First-principles data

triclinic SrSi$_{7}$P$_{10}$ [P1, #1] / r2SCAN meta-GGA / largest longitudinal piezoelectric stress constant 0.52 C/m2 / longitudinal piezoelectric d constant maximised over direction 5.9 pC/N / max. piezo charge constant d (shear mode) 14.9 pC/N / hydrostatic piezoelectric strain coefficient (magnitude) 2.1 pC/N / piezoelectric voltage constant g$_{33}$ maximized over crystal orientation 40.4 mV m/N / (k_t²)_max 1.4 %